First-principles data

We ran r2SCAN on AlTi₄Si₇ [No. 119] and found that its incompressibility is 136 GPa.
When InBi₃Te₆ [No. 8] is calculated with r2SCAN+rVV10, the incompressibility is 30 GPa.
We ran r2SCAN+U on MgCu₈Sr₇O₁₆ [No. 119] and found that its incompressibility is 120 GPa.
When NiSc₃Si₃ [No. 12] is calculated with PBEsol, the incompressibility is 121 GPa.
When UMg2Rh5 [I4/mmm] is calculated with r2SCAN, the incompressibility is 165 GPa.
When MnCoBi₂O₆ [No. 15] is calculated with r2SCAN+U, the incompressibility is 131 GPa.
When MgZn2-type Ru₂Sc is calculated with r2SCAN+rVV10, the incompressibility is 211 GPa.
When Ti2CN [R-3m] is calculated with r2SCAN+rVV10, the incompressibility is 286 GPa.
We ran r2SCAN on WHf₃Sr₂₄O₃₂ [No. 123] and found that its incompressibility is 94 GPa.
When MnCu4 [I4/m] is calculated with r2SCAN, the incompressibility is 143 GPa.
We ran r2SCAN on CoTb₃O₆ [No. 36] and found that its incompressibility is 146 GPa.
We ran r2SCAN on BaLaAgTe3 [Cmcm] and found that its incompressibility is 34 GPa.
We ran r2SCAN+rVV10 on SnHgCu₂Te₂Se₂ [No. 5] and found that its incompressibility is 57 GPa.
When SnCdCuAgSe₄ [No. 82] is calculated with r2SCAN, the incompressibility is 55 GPa.
When VMg₄O₅ [No. 87] is calculated with r2SCAN+U, the incompressibility is 171 GPa.
When 1T-HfS₂ [No. 164] is calculated with r2SCAN+D4, the incompressibility is 34 GPa. In the lab, HfS2 (P-3m1) shows a bulk modulus of 31.9 GPa.